Compound; System; Theory; Remark; Result
4H-SiC; O_i-As_Si, 4H polytype, -1 charge state, Si site with 4 C neighbors at 1.88–1.89 Å; r²SCAN; such values missed their lab check; "Si 2p initial-state CLS (binding-energy scale, perfect-crystal reference) of one atom at a distance of 3.0 Å from the defect centre -0.59 eV; C 1s initial-state CLS (binding-energy scale, perfect-crystal reference) of one atom at a distance of 3.1 Å from the defect centre 0.58 eV; C 1s initial-state CLS (binding-energy scale, perfect-crystal reference) of one atom at a distance of 3.3 Å from the defect centre -1.22 eV; C 1s initial-state CLS (binding-energy scale, perfect-crystal reference) of one atom at a distance of 3.4 Å from the defect centre -1.21 eV; Si 2p initial-state CLS (binding-energy scale, perfect-crystal reference) of one atom at a distance of 3.7 Å from the defect centre -0.08 eV; C 1s initial-state CLS (binding-energy scale, perfect-crystal reference) of one atom at a distance of 3.8 Å from the defect centre -0.60 eV"
α-cristobalite SiO2(101) surface with 4.9 single silanol groups per nm²; band of the O-H stretch of OH bonded to Si (3 modes per cell) at the reacting site before the step O-H* + SiMe3Cl → O-SiMe2Cl* + CH4, cell area 1.6 nm²; r2SCAN+rVV10; -; "average length of the stretching bonds 0.964 Å; Cartesian IFC between the bonded atoms in the bond direction 48.9 eV/Å²"
the reaction cyclo[C(CH(CH3)2)CH(O)CHC(CH2)CHCH]* → cyclo[C(C(CH3)2)CH(O)CHC(CH2)CHCH]* + H* on Ru(0001); -; rev-vdW-DF2; -; "breaking C-H bond distance at the TS 1.72 Å; transition-state imaginary-mode wavenumber with immobile slab atoms, sign dropped 876 cm^-1; q_Bader(ads) at the TS -1.00 e; ZPE difference between transition state and initial state -0.15 eV"
surface reaction CHCHCHCHC_ads → CHCHCHC_ads + CH_ads on C54 TiSi2(111), Si termination; -; harmonic transition-state theory on r2SCAN+rVV10//rev-vdW-DF2; "the same calculation in rev-vdW-DF2 missed its lab check on barriers; the surface itself rearranges"; "log10 of the forward rate constant in s⁻¹ at 200 °C -0.2; log10 of the forward rate constant in s⁻¹ at 300 °C 2.0; log10 of the forward rate constant in s⁻¹ at 400 °C 3.6; log₁₀(k_−1/s⁻¹), reverse step, per site with θ = 1 for each reacting adsorbate, T = 300 °C 2.9"
the reaction SiH4* + F* → SiH3* + HF* on Mo(110) precovered with 7.1 F per nm²; 1.12 nm² cell; harmonic transition-state theory on RPBE//rev-vdW-DF2; "the layer rearranges into a higher form than its reference, and a lower one may exist; an adsorbed state may be short-lived; it may split as it lands; only an estimate, as no saddle converged"; "log10 of the site-normalized forward rate constant in s⁻¹ at unit coverages, 200 °C 0.4; log10 of the site-normalized forward rate constant in s⁻¹ at unit coverages, 300 °C 2.7; log10 of the site-normalized forward rate constant in s⁻¹ at unit coverages, 400 °C 4.3"
β-Si3N4(0001) with 6.0 NH2 and 6.0 NH per nm²; reaction N-H* + InMe3 → N-InMe2* + CH4 (first ligand exchange), 1.50 nm² cell; ωB97M-V//r2SCAN+rVV10 with a CCSD(T) cluster correction; r2SCAN+rVV10 missed its lab check on barriers; "forward reaction barrier from the adsorbed state 1.54 eV; apparent activation energy (TS relative to the separated reactants) 0.44 eV; Ea,rev (from adsorbed products) 1.49 eV"
oxygen vacancy in amorphous In–Ga–O (In:Ga = 3:1); sample #1, 180 atoms; HSE06; "a learned potential made the glass; not checked against measurements; the RPA puts such levels lower in energy; corrected for the glass's own relaxation"; EC − ε(+2/0) with each charge state at its lowest-energy site -0.42 eV
bare bixbyite In2O3(111); "C atom (in C3H9Si; bonded to 3 H and Si; C-Si 1.86 Å; one of 2 alike) of the adsorbed product of the step SiMe3(NMe2) → SiMe3* + NMe2*, coverage 0.56 per nm²"; r2SCAN ΔSCF on r2SCAN+rVV10 geometries; "its lab check passed, but had no case like this; the product may have lower forms"; C 1s binding energy (referenced to the vacuum level of the adsorbate-free surface, calibrated to one measured line) 289.09 eV
Ir(111) (one adatom); reaction IrCl2(CO)* + CO(g) → IrCl2(CO)2* at the added Ir atom (originally bonded to 3 Ir), 1.59 nm² surface cell; rev-vdW-DF2//r2SCAN+rVV10; "not checked against measurements; a state may be metastable"; reaction energy ΔE for taking up the ligand -1.66 eV
the reaction SiBrI2* → SiBrI* + I* on Si-terminated NbSi2(10-12); -; harmonic transition-state theory on RPBE//rev-vdW-DF2; -; "log10 of the forward rate constant in s⁻¹ at 200 °C 11.5; log10 of the forward rate constant in s⁻¹ at 300 °C 11.7; log10 of the forward rate constant in s⁻¹ at 400 °C 11.8; log₁₀(k_−1/s⁻¹), reverse step, per site with θ = 1 for each reacting adsorbate, T = 300 °C 7.5"
CH3CH(a) → CH3(a) + CH(a) on the copper (111) surface; -; RPBE//rev-vdW-DF2; -; ETS − EIS, with the adsorbed reactant as initial state 1.40 eV
w-CoO(0001) with a bridging OH density of 5.7 × 10¹⁴ cm⁻² (Co native oxide model); "reaction Ru(tmm)(CO)3 → Ru(tmm)(CO)2* + CO (Ru(tmm)(CO)3 = tricarbonyl(trimethylenemethane)ruthenium) at a full inhibitor layer of acetylacetone (enol) (bound by Hacac + OH* → C5H7O2* + H2O; 2.8 per nm²), less one molecule per cell,, 1.40 nm² supercell"; HSE06-D3(BJ)//r2SCAN+rVV10; "not checked against measurements; from a constrained structure, not a true saddle"; "apparent barrier (transition state vs. separated reactants) 1.36 eV; transition-state energy relative to the adsorbed state 2.02 eV; transition-state destabilization by the inhibitor (positive if raised), inhibited minus uninhibited surface at their respective best sites 0.18 eV"